Crystal  Symmetry  Case  lab value  Functional  Remark  Result
theta-Al2O3  -  pressurized to 6 GPa  Al2O3 (θ, C2/m) at ambient pressure: band gap 7.4 eV  DFT (LDA)  -  theoretical band gap 4.9 eV
TaRu3 intermetallic  P63/mmc  -  -  LAK  doubtful: it includes the strain energy of another functional's geometry  formation energy -0.2 eV/atom
potassium phosphide (KP3)  I4/mcm  -  -  hybrid DFT (HSE06)  -  theoretical smallest direct gap 1.409 eV
BeCaSnSiP4  I-4  -  -  DFT (r2SCAN)  -  lowest optical phonon at the zone centre (negative if imaginary) 94.43 cm⁻¹; mean electronic relative permittivity 9.179; long-wavelength refractive index (mean over directions) 3.030
rubidium potassium telluride (Rb3KTe2)  P-4m2  -  -  PBEsol+D3  -  theoretical smallest direct gap 2.101 eV
delafossite AgInO2  R-3m  +1.2% uniaxial strain along [1-100]  -  optB86b-vdW  -  energy relative to the unstrained cell 0.904 meV/atom; uniaxial stress, positive in tension 1.539 GPa
CdSnS3  R-3  -  -  r2SCAN+D3(BJ)  without LO-TO splitting  highest zone-center phonon frequency 348 cm-1
cadmium hafnium arsenide (CdHfAs2)  R-3m  -  -  DFT-PBEsol  -  volume 21 Å³/atom
rhombohedral Bi2Te3  R-3m  under uniaxial strain of +3% in the [11-20] direction  -  rVV10  -  lowest optical phonon at the zone centre (negative if imaginary) 37.49 cm⁻¹
Co4AlInGaGe  Pmm2  -  -  PET-OMat-S (machine-learned potential)  -  volume 13 Å³/atom
Sn3S4Te2  P3m1  -  -  r2SCAN+rVV10  -  formation energy -0.4 eV/atom
Ba2CdC3N6  C2/m  -  -  DFT-PBEsol  -  mean distance from Cd to its 6 nearest neighbours 2.402 Å; mean distance from Ba to its 6 nearest neighbours 2.754 Å